Formula	Space group	Functional	Formation energy [eV/atom]
Sn$_{2}$Cu$_{2}$Ni	No. 187	HSE	-0.15